Simulation summary

formula  symmetry  theory  elongation ratio of the Wulff shape  flatness of the minimum-surface-energy crystal shape  surface area fraction of the dominant form on the equilibrium crystal shape [%]  area-averaged γ of the equilibrium crystal shape (ECS) [J m-2]  formation energy ΔEf for a 5 nm crystallite [eV per atom]  equilibrium morphology sphericity
Li15Mg4Ge  P4/mmm  r2SCAN+rVV10  1  1.135  23  0.66  0.018  0.96